Calculated properties

r²SCAN+rVV10 with HSE06 band edges predicts that single-layer tin diselenide in contact with zirconium(10-10) (remark: the sheet didn't stay whole; this method failed a lab check: a barrier's change between two contacts, against spectra) has an electron injection barrier of 0.186 eV and a hole injection barrier of 1.249 eV.